First-principles data

formula & space group & method & calculated band gap [eV] \\
\hline
La2MgN2I2 & I4/mmm & HSE & 1.33 \\